Simulation summary

SnHgSeTe (Pmm2), -3% uniaxial strain along [001] by SCAN → volume per atom 28.0 Å3/atom